First-principles data

r2SCAN+rVV10 gives a parallel bilayer of WS2 on MoS2 midway between AbA BcB and AbA CaC stacking (atomic planes lettered upward, capitals mark anions, mismatch taken up by strain, field D/ε0 applied normal to the layers, positive when directed upward, atomic coordinates frozen) (remark: not checked against measurements) an energy relative to AbA BcB stacking at 2 V/nm of 13.19 meV per unit cell.
r2SCAN+rVV10 gives a bilayer of WSSe (S-W-Se from the bottom) on WSSe (Se-W-S from the bottom) midway between AbA BcB and AbA CaC stacking (site letters run upward, cations lowercase and anions uppercase, external field D/ε0 measured along the upward surface normal, nuclei fixed) (remark: not checked against measurements) an energy relative to AbA BcB stacking at 2 V/nm of 14.59 meV per unit cell.
DFT (LDA) gives R-stacked bilayer MoS₂ halfway between the AbA BcB and AbA CaC stackings (site letters run upward, cations lowercase and anions uppercase, external field D/ε0 measured along the upward surface normal, nuclei fixed) (remark: not checked against measurements) an energy relative to AbA BcB stacking at 2 V/nm of 18.74 meV per unit cell.
rev-vdW-DF2 predicts that a bilayer of MoSSe (Se-Mo-S from the bottom) on MoSSe (S-Mo-Se from the bottom) midway between AbA BcB and AbA CaC stacking (site letters run upward, cations lowercase and anions uppercase, external field D/ε0 measured along the upward surface normal, nuclei fixed) (remark: not checked against measurements) has an energy relative to AbA BcB stacking at 2 V/nm of 14.73 meV per unit cell.